DFT results

* Ag$_9$BS$_6$ (space group P1): GW (G0W0@r²SCAN) computed band gap 1.15 eV
* Bi$_5$Sb$_3$ (space group Cm): HSE06 computed band gap 0.00 eV
* Ag$_3$Br$_2$Cl$_6$Ir (space group C2/m): HSE06 computed band gap 0.00 eV
* AlBeGaSe$_4$ (space group I$\bar{4}$): r²SCAN computed band gap 2.65 eV
* I$_5$MnTl$_2$ (space group P1): HSE06 computed band gap 0.00 eV
* GaLiO$_6$Se$_2$ (space group I$\bar{4}$2d): HSE06 computed band gap 6.12 eV
* FePt$_2$W (space group Pmmm): r²SCAN computed band gap 0.00 eV
* AlClO$_3$Sr$_2$ (space group P4/nmm): HSE06 computed band gap 5.40 eV
* AmCl$_6$Cs$_2$ (space group I4/mmm): HSE06 computed band gap 1.65 eV
* Br$_8$Fe$_2$Os (space group C2/m): HSE06 computed band gap 1.24 eV
* Cu$_2$F$_9$PbTl$_3$ (space group C2/m): HSE06 computed band gap 3.73 eV
* PtS$_4$Sn (space group P2/m): GW (G0W0@r²SCAN) computed band gap 1.89 eV
* K3Na2F6 (space group C2/m): HSE06 computed band gap 0.00 eV
* B$_2$La$_3$Pt$_7$ (space group R$\bar{3}$m): r²SCAN computed band gap 0.00 eV
* Bi$_2$InLi$_4$Tl (space group P4/mmm): HSE06 computed band gap 0.00 eV
* Li$_8$O$_6$Th (space group R$\bar{3}$): HSE06 computed band gap 6.05 eV
* Pd$_6$SiZn$_2$ (space group P$\bar{6}$2m): r²SCAN computed band gap 0.00 eV
* CsYSnCl$_6$ (space group P312): HSE06 computed band gap 4.82 eV
* CdNpO$_6$V (space group C2/c): HSE06 computed band gap 2.89 eV
* AgSnY (space group P4/nmm): r²SCAN computed band gap 0.00 eV
* Ca$_3$La$_2$O$_{14}$Sb$_3$ (space group C2/m): HSE06 computed band gap 0.00 eV
* FKO$_6$Te$_3$ (space group R$\bar{3}$): HSE06 computed band gap 4.47 eV
* B$_2$K$_2$O$_6$Pu (space group R$\bar{3}$m): HSE06 computed band gap 2.77 eV
* Na3AlSe3 (space group P21/c): HSE06 computed band gap 3.49 eV